Simulation summary

formation of the AsCl⁺/Br⁻ ion pair in electron collisions with free AsClBr molecules
functional: ωB97M-V//ωB97X-D3(BJ)
remark: not checked against measurements
thermodynamic threshold energy at 0 K: 8.18 eV

gas-phase dissociative electron attachment e⁻ + Si(vinyl)Cl → Si(vinyl) + Cl⁻
functional: PBE0-D3(BJ)//ωB97X-D3(BJ)
remark: not checked against measurements
thermodynamic threshold energy at 0 K: 0.94 eV

the gas-phase ion-pair formation e⁻ + SiH(NHMe) → SiH⁻ + NHMe⁺ (rearranged) + e⁻
functional: PBE0-D3(BJ)//ωB97X-D3(BJ)
remark: not checked against measurements
thermodynamic threshold energy at 0 K: 8.93 eV

formation of the LaI(OH)⁺/I⁻ ion pair in electron collisions with free LaI₂(OH) molecules
functional: B2GP-PLYP-D3(BJ)//ωB97X-D3(BJ)
remark: not checked against measurements
thermodynamic threshold energy at 0 K: 6.51 eV

gas-phase dissociative electron attachment e⁻ + SiMe(NMe2)3 → SiMe(NMe2)2⁻ + NMe2
functional: B2GP-PLYP-D3(BJ)//ωB97X-D3(BJ)
remark: not checked against measurements
thermodynamic threshold energy at 0 K: 3.33 eV

the gas-phase dissociative electron attachment e⁻ + CoCl(NH2) → Co(NH2)⁻ + Cl
functional: r2SCAN-D4//ωB97X-D3(BJ)
remark: not checked against measurements; an electronic state is unsure
thermodynamic threshold energy at 0 K: 3.61 eV

process e⁻ + SnCl(OH) → SnCl + OH⁻ (dissociative attachment, gas phase)
functional: r2SCAN-D4//ωB97X-D3(BJ)
remark: not checked against measurements
thermodynamic threshold energy at 0 K: 2.34 eV

electron-impact dissociative attachment of AsH₂(NH₂) gas forming AsH(NH₂) and H⁻
functional: ωB97M-V//ωB97X-D3(BJ)
remark: not checked against measurements
thermodynamic threshold energy at 0 K: 2.10 eV